Task: estimate the DFT (r2SCAN) result for Sm2O2Se in P-3m1.
Answer: formation energy per atom -3.36 eV/atom

Task: estimate the r²SCAN+rVV10 and r²SCAN result for SrCa2SnTe4 in P2/m.
Answer: polaron mass for holes 2.9 m_0